Computed values

Mn4Se3Te in Pmm2, ε_[100] = -2.4%, uniaxial; r²SCAN; maximum site-projected spin moment 4.277 μB
Ti2CSn MAX phase in P63/mmc; GGA-PBEsol; volume 14.5 Å³ per atom
Br12Cs4InNb in R-3m; optB88-vdW; heat of formation -1.70 eV/atom
rock-salt PbTe, ε_[001] = +1.5%, uniaxial; revTPSS; E_strained − E_unstrained 2.669 meV atom⁻¹; longitudinal stress in uniaxial tension (+) or compression (−) 1.625 GPa
Al3BGa2N6 in P3m1; MACE-MPA-0 (machine-learned potential); volume 10.2 Å³ per atom
NbW in Cmmm; GGA-PBEsol; electronic DOS in a window of about ±0.2 eV centered on the Fermi energy 0.614 states/eV per atom; Fermi-surface average of vF 7.615 10⁵ m/s
InAlPAs in Pmm2, +1.5% biaxial strain in the (001) plane; GGA-PBE; first-shell As bond distance (max.) 2.640 Å; ε⊥ (normal to the (001) plane) -1.562 %
InN3Sc2 in P-3m1; HSE; calculated energy gap 2.16 eV